With r2SCAN, we obtain for Fe3Rh4Al (space group #47) a reflectance (450 nm) of 56 %, a reflectance (550 nm) of 55 %, a reflectance (633 nm) of 56 % and a reflectance (650 nm) of 57 %.
Calculations on TiPt6In (space group #123) with r2SCAN yield a reflectance (450 nm) of 66 %, a reflectance (550 nm) of 64 %, a reflectance (633 nm) of 61 % and a reflectance (650 nm) of 60 %.
With r2SCAN, we obtain for Sc3Ir2Ga3 (space group #189) a reflectance (450 nm) of 51 %, a reflectance (550 nm) of 56 %, a reflectance (633 nm) of 62 % and a reflectance (650 nm) of 64 %.
Calculations on MgCu2Zn (space group Fm-3m) with r2SCAN yield a reflectance (450 nm) of 54 %, a reflectance (550 nm) of 47 %, a reflectance (633 nm) of 84 % and a reflectance (650 nm) of 87 %.
With r2SCAN, we obtain for Ta6PtGa (space group #200) a reflectance (450 nm) of 59 %, a reflectance (550 nm) of 64 %, a reflectance (633 nm) of 63 % and a reflectance (650 nm) of 64 %.
Calculations on YCu2GeSi (space group #107) with r2SCAN yield a reflectance (450 nm) of 49 %, a reflectance (550 nm) of 47 %, a reflectance (633 nm) of 52 % and a reflectance (650 nm) of 52 %.
Calculations on Sc2Mg2PdPt2Zn (space group P-4m2) with r2SCAN yield a reflectance (450 nm) of 38 %, a reflectance (550 nm) of 49 %, a reflectance (633 nm) of 70 % and a reflectance (650 nm) of 72 %.
With r2SCAN, we obtain for LuPt (space group #62) a reflectance (450 nm) of 48 %, a reflectance (550 nm) of 44 %, a reflectance (633 nm) of 49 % and a reflectance (650 nm) of 50 %.
With r2SCAN, we obtain for BaZn2F7 (space group Cmmm) a reflectance (450 nm) of 3 %, a reflectance (550 nm) of 3 %, a reflectance (633 nm) of 4 % and a reflectance (650 nm) of 5 %.
With r2SCAN, we obtain for Ni5Ga3Si2 (space group #63) a reflectance (450 nm) of 42 %, a reflectance (550 nm) of 45 %, a reflectance (633 nm) of 48 % and a reflectance (650 nm) of 50 %.
Calculations on LaScAl4 (space group R-3m) with r2SCAN yield a reflectance (450 nm) of 56 %, a reflectance (550 nm) of 60 %, a reflectance (633 nm) of 61 % and a reflectance (650 nm) of 61 %.
With r2SCAN, we obtain for Ca2LaAg2 (space group #127) a reflectance (450 nm) of 58 %, a reflectance (550 nm) of 58 %, a reflectance (633 nm) of 59 % and a reflectance (650 nm) of 58 %.
Calculations on Hf2TiIr2In3 (space group Amm2) with r2SCAN yield a reflectance (450 nm) of 55 %, a reflectance (550 nm) of 56 %, a reflectance (633 nm) of 59 % and a reflectance (650 nm) of 58 %.
Calculations on Y2GeSi (space group #11) with r2SCAN yield a reflectance (450 nm) of 45 %, a reflectance (550 nm) of 40 %, a reflectance (633 nm) of 41 % and a reflectance (650 nm) of 41 %.
With r2SCAN, we obtain for Mg3HfZr12 (space group #123) a reflectance (450 nm) of 54 %, a reflectance (550 nm) of 56 %, a reflectance (633 nm) of 61 % and a reflectance (650 nm) of 61 %.
Calculations on CoNi2Pt (space group #123) with r2SCAN yield a reflectance (450 nm) of 67 %, a reflectance (550 nm) of 68 %, a reflectance (633 nm) of 67 % and a reflectance (650 nm) of 66 %.